DFT results

Sr<sub>3</sub>PdP<sub>4</sub> (space group Immm, no. 71) by r2SCAN => Pd 4d PDOS per atom integrated over occupied states 9.2, Pd 4d-band center vs. E<sub>F</sub> (occupied states) -3.63 eV, P 3p PDOS per atom integrated over occupied states 4.2, P 3p-band center vs. E<sub>F</sub> (occupied states) -3.11 eV
Ag<sub>4</sub>InGa (space group Cmcm, no. 63) by r2SCAN => Ga 4s PDOS per atom integrated over occupied states 1.3, Ga 4s-band center vs. E<sub>F</sub> (occupied states) -6.47 eV, Ga 4p PDOS per atom integrated over occupied states 2.4, Ga 4p-band center vs. E<sub>F</sub> (occupied states) -3.91 eV